Computed values

Q: What does r2SCAN give for a neutral vacancy on the oxygen sublattice (2-fold site) in Al3PO7 in R3m (33-atom cell, μi = μi(pure element)) (remark: doubtful: two programs disagree under PBEsol)?
A: The formation enthalpy is 5.1 eV.

Task: estimate the PBEsol result for neutral interstitial hydrogen in rocksalt lanthanum monosulphide in Fm-3m (32-atom host supercell, S-rich regime).
Answer: formation enthalpy -0.1 eV

Q: What does PBEsol give for a neutral vacancy on the zirconium sublattice (next to 3 C) in Zr3AlCN in P-3m1 (36-atom cell, μi = μi(pure element))?
A: The formation enthalpy is 5.8 eV.

Task: estimate the HSE06+D3(BJ) result for a neutral Hf vacancy (next to 5 Bi, 3 Hf and 1 Ti) in Hf3TiBi4 in Pmmn (32-atom cell, from the pure elements) (remark: doubtful: it includes the strain energy of another functional's geometry).
Answer: formation enthalpy 2.8 eV

Q: What does PBEsol give for a neutral vacancy on the rhodium sublattice in Mg4RhGa in I4/mcm (24-atom cell, μi = μi(pure element)) (remark: doubtful)?
A: The formation enthalpy is 2.0 eV.

Q: What does r2SCAN+SOC give for a neutral vacancy on the aluminum sublattice (site 3 of 3) in Ba2MgGa3Al4 in P-4m2 (30-atom cell, μi = μi(pure element)) (remark: doubtful: it includes the strain energy of another functional's geometry)?
A: The formation enthalpy is 0.6 eV.

Task: estimate the MS-PBEl result for a neutral vacancy on the iridium sublattice (site 3 of 3) in Hf2Ir5Pt in Pbam (32-atom cell, μi = μi(pure element)) (remark: doubtful: it includes the strain energy of another functional's geometry).
Answer: formation enthalpy 3.2 eV

Q: What does r2SCAN give for neutral gold on the tin site (site 3 of 3) in Ni2Au3CuSn6 in P-3m1 (36-atom cell, μi = μi(pure element))?
A: The formation enthalpy is 0.7 eV.

Task: estimate the MACE-MPA-0 (machine-learned potential) result for a neutral vacancy on the calcium sublattice (site 2 of 2) in Ca2HfTaN4 in P2/m (32-atom cell, μi = μi(pure element)).
Answer: formation enthalpy 1.9 eV

Task: estimate the PBEsol result for neutral manganese on the germanium site in Mn2NiGe in P4/mmm (32-atom cell, μi = μi(pure element)) (remark: doubtful).
Answer: formation enthalpy 0.6 eV

Q: What does AM05 give for a neutral native antimony interstitial in GaAl3Sb4 in Amm2 (32-atom cell, μi = μi(pure element)) (remark: doubtful: it includes the strain energy of another functional's geometry)?
A: The formation enthalpy is 2.6 eV.

Q: What does LDA give for neutral scandium on the germanium site in Sc3FeIn3Ge2 in P31m (27-atom cell, μi = μi(pure element)) (remark: doubtful: it includes the strain energy of another functional's geometry)?
A: The formation enthalpy is 2.8 eV.